{"formula": "BaMoS3", "sg": "P63/mmc", "case": "-1.6% biaxial strain in the (11-20) plane", "xc": "PBEsol", "lattice parameter a [Å]": 6.581, "c lattice constant [Å]": 5.664, "volumetric mass density [g/cc]": 5.078, "average nearest-neighbor distance ⟨d_NN⟩ [Å]": 2.590, "minimum distance from S to its nearest neighbors [Å]": 2.410, "distance from S to its farthest first-shell neighbor [Å]": 2.421}
{"formula": "trigonal CdHgSTe", "sg": "P3m1", "case": "-1.5% biaxial strain in the (0001) plane, other dimensions held", "xc": "SevenNet-l3i5 (machine-learned potential)", "remark": "without LO-TO splitting", "highest optical phonon frequency at Γ [1/cm]": 250}
{"formula": "rhombohedral ordered In1.5Ga0.5O3", "sg": "R3", "case": "+0.8% biaxial strain in the (10-10) plane", "xc": "PBEsol", "computed VBM–CBM gap [eV]": 1.3}
{"formula": "SnHgTeSe", "case": "sheet", "xc": "PBE", "remark": "doubtful", "E_vac − E_F [eV]": 4.6}
{"formula": "orthorhombic La2TiO5", "sg": "Pnma", "case": "-1% biaxial strain in the (001) plane", "xc": "PET-MAD-S 1.6 (machine-learned potential)", "total energy per atom referenced to zero strain [meV/atom]": 1.412, "average of the two in-plane principal stresses (tension taken as positive) [GPa]": -1.399}
{"formula": "monoclinic ordered CoGe0.5Si0.5", "sg": "P21", "case": "+4.5% uniaxial strain along [100]", "xc": "CHGNet 0.3.0 (machine-learned potential)", "total energy per atom referenced to zero strain [meV/atom]": 3.857, "uniaxial stress (+ tensile, − compressive) [GPa]": 2.030}
{"formula": "SnPt2Se3S3", "case": "sheet", "xc": "r²SCAN+D3(BJ)", "remark": "doubtful", "ionisation energy [eV]": 6.2}
{"formula": "tetragonal TaWC2", "sg": "P4/mmm", "case": "-0.75% biaxial strain in the (001) plane", "xc": "PET-OMAD-S (machine-learned potential)", "lowest ω_opt(Γ) (< 0 if imaginary) [1/cm]": -114.7}
{"formula": "HfZrTaSe6", "case": "sheet, -0.75% biaxial strain in its plane", "xc": "PBEsol", "E_vac − E_F [eV]": 5.0}
{"formula": "orthorhombic AsSI", "sg": "Pnma", "case": "+2% biaxial strain in the (001) plane, other dimensions held", "xc": "r²SCAN+D3(BJ)", "average nearest-neighbor distance ⟨d_NN⟩ [Å]": 2.483, "minimum distance from As to its nearest neighbors [Å]": 2.257, "distance from As to its farthest first-shell neighbor [Å]": 2.575}
{"formula": "monoclinic Ag2InGaO4", "sg": "C2/m", "xc": "HSEsol", "computed VBM–CBM gap [eV]": 1.7}
{"formula": "rhombohedral TaCu", "sg": "R-3m", "xc": "r2SCAN", "remark": "doubtful: it includes the strain energy of another functional's geometry", "ΔE relative to P63/mmc [meV/atom]": -295.2}
{"formula": "SnSiGe2", "sg": "R3m", "xc": "LDA", "D(E) averaged from about 0.2 eV below to about 0.2 eV above E_F [states/eV per atom]": 0.069}
{"formula": "In5P2As3", "sg": "Cm", "xc": "GFN1-xTB (tight binding)", "average volume per atom [Å³/atom]": 27}
{"formula": "tetragonal BaCaFe2O6", "sg": "P4/mmm", "case": "spins ferromagnetic", "xc": "RPBE", "maximum spin magnetic moment on a single atom [μ_B]": 2.946}
{"formula": "monoclinic HfTiV2O8", "sg": "P2", "case": "+1.6% biaxial strain in the (001) plane, other dimensions held", "xc": "PBE", "net spin moment [Bohr magnetons per atom]": 0.2}
{"formula": "hexagonal ordered K1.5Na1.5Bi", "sg": "P-6m2", "xc": "PET-OMat-S (machine-learned potential)", "elastic modulus C11 [GPa]": 17.52, "elastic modulus C12 [GPa]": 17.34, "elastic modulus C13 [GPa]": 4.35, "elastic modulus C33 [GPa]": 25.87, "elastic modulus C44 [GPa]": 3.72}
{"formula": "ordered W0.25Mo0.75S3", "case": "2D sheet", "xc": "revPBE", "E_vac − E_F [eV]": 5.1}
{"formula": "Sr2Co5B4", "sg": "Fmmm", "xc": "PBE", "average volume per atom [Å³/atom]": 12}
{"formula": "hexagonal Hg3Li", "sg": "P63/mmc", "case": "on the lattice of Hg3Ga", "xc": "PBE", "D(E) averaged from about 0.2 eV below to about 0.2 eV above E_F [states/eV per atom]": 0.309}
{"formula": "Sc4AlN5", "sg": "I4/mmm", "xc": "PBEsol", "lowest ω_opt(Γ) (< 0 if imaginary) [1/cm]": 60.95}
{"formula": "trigonal Ta2VN3", "sg": "P3", "xc": "r2SCAN", "volumetric mass density [g/cc]": 11.66, "average nearest-neighbor distance ⟨d_NN⟩ [Å]": 2.028, "lattice parameter a [Å]": 5.124, "c lattice constant [Å]": 5.697, "mean distance between the V site and its first-shell neighbors [Å]": 2.056}
{"formula": "BaCa2Bi2", "sg": "P-3m1", "xc": "PBE", "effective mass of electrons [m0]": 0.48}
{"formula": "SrZrO2Se", "sg": "P4/mmm", "xc": "GW (G₀W₀@PBEsol)", "computed VBM–CBM gap [eV]": 2.9}
{"formula": "rhombohedral Sn2Pb3Si3", "sg": "R3m", "xc": "PET-MAD-S 1.6 (machine-learned potential)", "average volume per atom [Å³/atom]": 31}
{"formula": "ordered GeSe0.5Te0.5", "case": "2D sheet, +1% biaxial strain in its plane", "xc": "LDA", "effective mass of electrons [m0]": 0.16}
{"formula": "tetragonal PbFe2SnO6", "sg": "P4/mmm", "xc": "PBE", "average volume per atom [Å³/atom]": 12}
{"formula": "monoclinic SnCl4", "sg": "P2/c", "xc": "rev-vdW-DF2", "remark": "doubtful", "hole conductivity effective mass (directional harmonic mean) [m0]": 1.522}
{"formula": "hexagonal Mg3S2Se", "sg": "P-6m2", "xc": "PBEsol", "ε(0)": 17}
{"formula": "W2SSe3", "sg": "Pmn21", "xc": "HSE06@PBE", "computed E_g^dir [eV]": 1.655}
{"formula": "hexagonal ordered W0.5Mo0.5O2", "sg": "P-6m2", "xc": "mBJ", "hole conductivity effective mass (directional harmonic mean) [m0]": 0.669}
{"formula": "BaSrRuTiO6", "sg": "P42/mmc", "xc": "r2SCAN", "remark": "doubtful", "net spin moment [Bohr magnetons per atom]": 0.2}